DFT results

formula	symmetry	system	method	result
TiSeS4	P2/m, monoclinic	-1.2% (100) biaxial strain	HSE06+D3	calculated direct band gap 1.127 eV; median of the optical transition energies 3.459 eV; strain energy 3.743 meV atom⁻¹; direction-averaged in-plane stress σip (positive for tension) -2.186 GPa
Ca3Al3Si2TaO14	P321	-	GW (G₀W₀@HSE06)	calculated direct band gap 7.824 eV